PBEsol on rescaled r2SCAN geometries gives the H-H pair (interstitial H) in Cu (Fm-3m) (108-site supercell, 3.59 Å apart, sharing 1 host neighbour, each H beside 6 Cu) (remark: not checked against measurements) a binding energy (positive if they attract) of -0.041 eV.